compound; space group; case; method; result
C₇H₄I₂O; P2₁, No. 4; -; HISS; calculated band-gap energy 3.41 eV
SiSe2; Ibam; at 2 GPa; HSE06+D3; ΔV/V -14.27 %